Computed values

| formula | symmetry | method | result | measured |
|---|---|---|---|---|
| CoSb2-type RhP2 | - | GW (G₀W₀@r²SCAN) | theoretical energy gap 0.73 eV | optical gap = 1.0 eV (powder, 298 K, approximate, diffuse reflectance) |
| Hf3Fe2Pd | P4/mmm, #123 | DFT (r2SCAN) | magnon energy bandwidth 723 meV; spin-wave exchange stiffness D 1540 meV Å²; micromagnetic exchange constant 9.8 pJ/m | - |
| ZnIn7 | Fm-3m, #225 | DFT (r2SCAN) | E_above_hull 76 meV per atom | - |
| KHgSbTe3 | Cmc21, #36 | r²SCAN+rVV10 | Hg quadrupolar coupling constant C_Q (absolute value) 111 MHz; highest NQR transition frequency for Hg 61.9 MHz; electric field gradient asymmetry η at the antimony nucleus 0.20 | - |